Calculated properties

compound, symmetry, theory, electron mass (along [101]) [m_e], electron mass (along b) [m_e], electron mass (along [10−1]) [m_e]
LiPuSe4Sn2, P2/m, r2SCAN+rVV10, 3.1, 3.6, 23